DFT results

Task: estimate the PBEsol result for Ca2Rh3Zn in #166.
Answer: frequency of the lowest Γ-point optical mode (negative values denote imaginary frequencies) 90.87 cm^-1